1. Na3Sr2TaO6 in C2/m, no. 12: HSE06 magnetization M 0.0 Bohr magnetons per atom